1. monoclinic Zr₂TiSi₃O₁₂ [P2]: rigid-ion Morse (force field) Voigt–Reuss–Hill shear modulus 16.04 GPa, VRH Young's modulus 42.58 GPa, largest normal-mode wavenumber at the simulation cell's Brillouin-zone center 1032 cm-1